Calculated properties

[HSE] Ti8Sn15TeO48 (space group Cmm2): theoretical bandgap = 2.37 eV
[HSE] Ba3Al2P4 (space group Pnma): theoretical E_g^dir = 2.02 eV, theoretical band gap with SOC = 2.01 eV
[r²SCAN] Co2V2O7 (space group P-1): E_form = -2.06 eV per atom
[r²SCAN] ZnZrO3 (space group R-3): V/N = 11.7 Å³/atom